{"compound": "amorphous Al2O3 with 7.2 OH per nm², carrying the product of O-H* + Ru(PhEt)(Et-chd) → O-Ru(PhEt)(Et-chd·H)*", "system": "H2 adsorbed, 1.11 nm² cell", "method": "r2SCAN+rVV10", "remark": "one patch of a glass that a learned potential made; the slab has a lower form", "nearest-neighbour distance from the molecule's H to surface Al [angstrom]": 3.30, "net Bader charge of the adsorbed molecule [e]": 0.00}